Simulation summary

| crystal | space group | system | functional | remark | calculated energy band gap [eV] |
|---|---|---|---|---|---|
| Cd0.625Pd0.375Se | P6_3mc | random substitutional alloy | HSE06 | The cell didn't keep the structure that is given, since its atoms moved up to 1.2 Å from their sites, the atoms of one kind of site moved 0.47 Å together and it was strained by 12%, so its values are those of a distorted form | 0.45 |